Computed values

| formula | system | method | remark | energy to split into adsorbed clusters of 3 and 2 atoms [eV] |
|---|---|---|---|---|
| Pd_5 cluster on α-cristobalite SiO2(101) (2.4 OSiMe3/nm², 2.4 OH/nm²) | most favorable adsorption geometry found, cluster unreacted with the surface | r2SCAN+rVV10 | this method missed its lab check; an atom lies within the surface; rests on an intact structure that is metastable against reacting with the surface | 2.11 |